Calculated properties

Q: What does r2SCAN give for HfZrSbAs in P6₃mc, No. 186?
A: The interband part of Im ε(ω) at a photon energy of 0.5 eV is 53, the interband part of Im ε(ω) at a photon energy of 0.75 eV is 40, the interband part of Im ε(ω) at a photon energy of 1 eV is 33, the interband part of Im ε(ω) at a photon energy of 1.25 eV is 28, the interband part of Im ε(ω) at a photon energy of 1.5 eV is 21 and the interband part of Im ε(ω) at a photon energy of 2 eV is 16.

Q: What does r2SCAN+rVV10 give for La₄SnGeTe₂ in P2/m, No. 10?
A: The interband part of Im ε(ω) at a photon energy of 0.5 eV is 18, the interband part of Im ε(ω) at a photon energy of 0.75 eV is 15, the interband part of Im ε(ω) at a photon energy of 1 eV is 13, the interband part of Im ε(ω) at a photon energy of 1.25 eV is 13, the interband part of Im ε(ω) at a photon energy of 1.5 eV is 12 and the interband part of Im ε(ω) at a photon energy of 2 eV is 8.7.

Task: estimate the r2SCAN result for Sr₂AgIn₈ in P4/mmm, No. 123.
Answer: interband part of Im ε(ω) at a photon energy of 0.5 eV 99, interband part of Im ε(ω) at a photon energy of 0.75 eV 79, interband part of Im ε(ω) at a photon energy of 1 eV 47, interband part of Im ε(ω) at a photon energy of 1.25 eV 48, interband part of Im ε(ω) at a photon energy of 1.5 eV 34 and interband part of Im ε(ω) at a photon energy of 2 eV 16

Q: What does r2SCAN give for ZrTi₂Si in Cmcm, No. 63?
A: The interband part of Im ε(ω) at a photon energy of 3 eV is 14 and the interband part of Im ε(ω) at a photon energy of 5 eV is 8.7.

Task: estimate the r2SCAN result for La2Cu3Al in P63/mmc.
Answer: interband part of Im ε(ω) at a photon energy of 0.5 eV 40, interband part of Im ε(ω) at a photon energy of 0.75 eV 36, interband part of Im ε(ω) at a photon energy of 1 eV 57, interband part of Im ε(ω) at a photon energy of 1.25 eV 47, interband part of Im ε(ω) at a photon energy of 1.5 eV 39 and interband part of Im ε(ω) at a photon energy of 2 eV 27

Q: What does r2SCAN give for Ba₃Rh₂Zn₄ in C2/m, No. 12?
A: The interband part of Im ε(ω) at a photon energy of 0.5 eV is 54, the interband part of Im ε(ω) at a photon energy of 0.75 eV is 32, the interband part of Im ε(ω) at a photon energy of 1 eV is 21, the interband part of Im ε(ω) at a photon energy of 1.25 eV is 18, the interband part of Im ε(ω) at a photon energy of 1.5 eV is 19 and the interband part of Im ε(ω) at a photon energy of 2 eV is 17.

Task: estimate the r2SCAN result for EuMgPb₂ in P4/mmm, No. 123.
Answer: interband part of Im ε(ω) at a photon energy of 0.5 eV 127, interband part of Im ε(ω) at a photon energy of 0.75 eV 91, interband part of Im ε(ω) at a photon energy of 1 eV 47, interband part of Im ε(ω) at a photon energy of 1.25 eV 28, interband part of Im ε(ω) at a photon energy of 1.5 eV 18 and interband part of Im ε(ω) at a photon energy of 2 eV 12

Task: estimate the r2SCAN result for Ta4Nb3Pd in P4/mmm.
Answer: interband part of Im ε(ω) at a photon energy of 3 eV 15 and interband part of Im ε(ω) at a photon energy of 5 eV 17

Task: estimate the r2SCAN result for LaScAgZn in F-43m, No. 216.
Answer: interband part of Im ε(ω) at a photon energy of 0.5 eV 79, interband part of Im ε(ω) at a photon energy of 0.75 eV 44, interband part of Im ε(ω) at a photon energy of 1 eV 29, interband part of Im ε(ω) at a photon energy of 1.25 eV 24, interband part of Im ε(ω) at a photon energy of 1.5 eV 18 and interband part of Im ε(ω) at a photon energy of 2 eV 7.6

Task: estimate the r2SCAN result for Nb₃C₂P in P6₃/mmc, No. 194.
Answer: interband part of Im ε(ω) at a photon energy of 0.5 eV 91, interband part of Im ε(ω) at a photon energy of 0.75 eV 61, interband part of Im ε(ω) at a photon energy of 1 eV 51, interband part of Im ε(ω) at a photon energy of 1.25 eV 44, interband part of Im ε(ω) at a photon energy of 1.5 eV 33 and interband part of Im ε(ω) at a photon energy of 2 eV 25

Task: estimate the r2SCAN result for CaMg2Ga6 in P6/mmm.
Answer: interband part of Im ε(ω) at a photon energy of 0.5 eV 62, interband part of Im ε(ω) at a photon energy of 0.75 eV 32, interband part of Im ε(ω) at a photon energy of 1 eV 19, interband part of Im ε(ω) at a photon energy of 1.25 eV 19, interband part of Im ε(ω) at a photon energy of 1.5 eV 16 and interband part of Im ε(ω) at a photon energy of 2 eV 31

Task: estimate the r2SCAN result for Sr₂Pd₃InGa₄ in P-4m2, No. 115.
Answer: interband part of Im ε(ω) at a photon energy of 0.5 eV 80, interband part of Im ε(ω) at a photon energy of 0.75 eV 40, interband part of Im ε(ω) at a photon energy of 1 eV 37, interband part of Im ε(ω) at a photon energy of 1.25 eV 23, interband part of Im ε(ω) at a photon energy of 1.5 eV 19 and interband part of Im ε(ω) at a photon energy of 2 eV 10